Simulation summary

We ran LAK on r²SCAN geometries on an In atom (neighbours O at 2.07, 2.11, 2.15, 2.15 and 2.16 Å; nearest metal Ga at 3.03 Å; 2.21 Å from the defect) at an O vacancy (charge +2; the missing O was bonded to 4 In; nearest metals In at 2.2 Å, In at 2.4 Å, In at 2.6 Å, In at 2.7 Å and In at 3.5 Å) in a-InGaO (In:Ga = 2:1) (remark: such values missed their lab check, which had only other elements; a learned potential made the glass) and found that its quadrupole coupling C_Q of ¹¹⁵In is 275 MHz and its field-gradient asymmetry η is 0.67. We ran r²SCAN on an In atom (bonded to 6 O; 3.87 Å from the defect) at interstitial H (charge -1; as H on metal; nearest metals Zn at 1.8 Å, In at 2.0 Å, In at 3.3 Å, In at 3.3 Å and In at 3.4 Å) in amorphous In-Zn oxide (In:Zn = 5:1) (remark: such values missed their lab check, which had only other elements; a learned potential made the glass; usually not the lowest form at this charge) and found that its quadrupole coupling C_Q of ¹¹⁵In is -271 MHz and its field-gradient asymmetry η is 0.38.